We ran SevenNet-l3i5 (machine-learned potential) on Mn3AuZn4 in Cmmm and found that its lowest optical phonon at the zone centre (negative if imaginary) is 49.56 cm⁻¹.

When Li2Mg2CS in P4mm is calculated with DFT-PBEsol, the lowest optical phonon at the zone centre (negative if imaginary) is -135.7 cm⁻¹.

When Li2PdBr4 (lithium tetrabromopalladate(II)) in P4/mmm is calculated with DFT-PBEsol, the lowest optical phonon at the zone centre (negative if imaginary) is -110.3 cm⁻¹.

We ran Stillinger-Weber (force field) on CdHgSTe in R3m (+3% biaxial strain in the (0001) plane) and found that its lowest optical phonon at the zone centre (negative if imaginary) is 54.99 cm⁻¹.